Q: What does r2SCAN+rVV10 give for a neutral O vacancy (next to 2 Ga and 1 W) in Ga2MnWO8 (Cmmm) (24-atom cell)?
A: The total spin moment per cell is 8 μ_B and the highest spin magnetic moment among all atomic sites is 3.358 μ_B.

Q: What does GGA-PBEsol give for a (11-20)-oriented rhombohedral F6 Fr1 Os1 surface (R-3) (4.0 Å film)?
A: The highest spin magnetic moment among all atomic sites is 1.583 μ_B.

Q: What does GGA-PBEsol give for a (11-20)-oriented rhombohedral Br1 K1 O3 surface (R3m) (11.9 Å film)?
A: The electron affinity is 2.67 eV.

Q: What does rVV10 give for monoclinic Nb1 S5 V1 (P2_1/m)?
A: The incompressibility is 44 GPa.

Q: What does HSE give for orthorhombic As1 Bi1 Se1 (Pnma) (remark: doubtful: it includes the strain energy of another functional's geometry)?
A: The ΔEf is -0.15 eV atom⁻¹.

Task: estimate the GGA-PBEsol result for a (0 1 0)-oriented monoclinic Si4 Ti3 Zr2 surface (P2_1/c) (10.2 Å film).
Answer: DOS within ~0.2 eV of EF 0.786 states/eV per atom

Task: estimate the sX-LDA result for monoclinic gold monoiodide (C2/m).
Answer: calculated energy band gap 2.15 eV

Q: What does r2SCAN+D3(BJ) give for the (001) surface of CdAs2 (P41212) (10.3 Å film)?
A: The γ_surf is 0.48 J m-2.